First-principles data

epsilon-HfH2 (I4/mmm) by RPBE + Boltzmann transport with electron-phonon scattering (remark: the same calculation in r2SCAN missed its lab check) → phonon-limited resistivity at 295 K (along a) 13.9 μΩ cm, phonon-limited resistivity at 295 K (along c) 13.9 μΩ cm, phonon-limited resistivity at 295 K (from the conductivity's mean over directions) 13.9 μΩ cm, electron mean free path at 295 K, as ρλ over the phonon-limited resistivity 13.7 nm
gaseous GeF2, name: difluorogermylene by r2SCAN-D4//ωB97X-D3(BJ) (remark: this method's mean absolute error is over its lab check's limit) → vertical ionization energy 11.66 eV
β-Si3N4(0001) with 6.0 Si-H and 6.0 NH per nm², band of the N-H stretch of NH bonded to two Si (9 modes per cell), computational cell 1.5 nm² in area by PBEsol → mean length of the stretching bonds 1.022 Å
cyclic CH2CH2CH2CHCH adsorbed on the Si-terminated HfSi(210) surface (lattice parameters b < c < a) by rev-vdW-DF2 (remark: this method missed its lab check on binding energies) → harmonic free energy of adsorption at 10 Pa (200 °C) 0.31 eV, harmonic free energy of adsorption at 10 Pa (300 °C) 0.56 eV, harmonic free energy of adsorption at 10 Pa (400 °C) 0.81 eV